DFT results

According to r²SCAN + transition-state theory with r²SCAN vibrations, AuAl in P21/m (0.2 at.% excess Au, cell with β = 92°) (remark: this method missed its lab check on diffusion in compounds; a lower path may exist) has a Arrhenius activation energy at 300 °C of the net-transport (not tracer) diffusivity of Au (across (001)) of 1.15 eV, a log10 of the net-transport (not tracer) diffusivity of Au in cm²/s at 100 °C (across (001)) of -20.3, a log10 of the net-transport (not tracer) diffusivity of Au in cm²/s at 300 °C (across (001)) of -14.7, a log10 of the net-transport (not tracer) diffusivity of Au in cm²/s at 400 °C (across (001)) of -13.3, a D_0 (Au, net transport, ⊥ (001)) of 2e-05 cm²/s and an activation volume of the net-transport (not tracer) diffusivity of Au (across (001)) of 0.78 atomic volumes.